First-principles data

| formula | system | theory | domain-wall width, defined as 2ξ of the fitted tanh profile [Å] |
|---|---|---|---|
| R3c LiTaO3 with a 180° domain wall on (11-20) | the Y wall, at +3% biaxial strain across the polar axis | r²SCAN | 2.9 |